formula	symmetry	system	functional	result
Sb2S3	-	sheet, under an in-plane biaxial strain of +1.5%	PBEsol	electron affinity (EA) 4.36 eV
Cs2CdSnBr5Cl	Amm2	pressurized to 4 GPa	PW91	computed minimum direct energy gap 1.319 eV